Computed values

| Crystal | Symmetry | Case | Functional | Remark | Result |
|---|---|---|---|---|---|
| Al6CuIr | P4/mmm | V_{Al}⁰ defect (next to 8 Al and 4 Cu), 32-atom cell, from the pure elements | HSE06 | doubtful: it includes the strain energy of another functional's geometry | defect formation energy 0.8 eV |
| Al3Co2Pt | P2/m | - | PET-OMat-S (machine-learned potential) | - | bulk elastic modulus 170 GPa |